Formula	Symmetry	Case	Method	Remark	Result
tetragonal P3Pd4Sr2	I-4m2	-	PBEsol	-	C33 196.9 GPa; C44 42.13 GPa; Poisson's ratio (Hill) 0.328; longitudinal sound velocity v_l (polycrystalline) 4.952 km/s; polycrystalline shear wave velocity 2.507 km/s; elastic Debye temperature θ_D 316.4 K
alpha-silver gallium oxide	-	substitutional Mo on the Ga site (Mo_Ga), substituted fraction x = 1/7	vdW-DF-cx	-	total magnetization of the cell 2.926 Bohr magnetons; maximum spin magnetic moment on a single atom 2.197 Bohr magnetons
Hf3Pt2NiAl3	P-62m	(10-10) surface, 12.2 Å film	LDA	doubtful: it includes the strain energy of another functional's geometry	E_surf 2.55 J/m^2
rhombohedral Ba2BiO6Ta	-	substitutional Y on the Ba site (Y_Ba), substituted fraction x = 1/6	LDA	doubtful: it includes the strain energy of another functional's geometry	substitution energy 0.35 eV
Tl2ZnF4	I4/mmm	(100) surface, 10.3 Å film	r2SCAN	-	E_surf 0.36 J/m^2
Zr2SeTe3	P-3m1	sheet, 1 layer	HISS	doubtful	calculated minimum direct band gap 0.313 eV
rhombohedral potassium hexafluoroplatinate(V) (KPtF6)	R-3	(11-20) surface, slab thickness = 11.2 Å	r2SCAN	-	DOS near E_F (about ±0.2 eV) 1.412 states/eV per atom
Rb2AsSnH	P21/m	-	PET-OMat-S (machine-learned potential)	-	bulk elastic modulus 16 GPa